DFT results

crystal & system & method & remark & molecular E$_{ads}$, negative for exothermic adsorption [eV] \\
\hline
methylated amorphous SiO2 (a model of SiOCH), with 2.8 Si-CH3 and 1.4 OH per nm² & (cyclopentadienyl)tris(dimethylamido)hafnium adsorbed, 1.45 nm² cell & HSE06-D3(BJ)//r2SCAN+rVV10 & not checked against measurements; one patch of a glass that a learned potential made; the slab may have a lower form & -1.09 \\
clean tungsten (110) surface & W(CO)6 adsorbed, 1.13 nm² of surface per supercell & RPBE//r2SCAN+rVV10 & not checked against measurements; the adsorbed molecule has a nearly broken bond & -2.22 \\
a-Si$_3$N$_4$ surface bearing 4.3 NH$_2$ groups and 4.3 NH groups per nm² & RuO4 adsorbed on a full inhibitor layer of 1,2,4-triazole (bound by triazole + NH2* → C2H2N3* + NH3; 3.4 per nm²), less one molecule per cell,, 1.16 nm² of surface per supercell & r2SCAN+rVV10 & not checked against measurements; one patch of a glass that a learned potential made; the slab has a lower form & -0.63 \\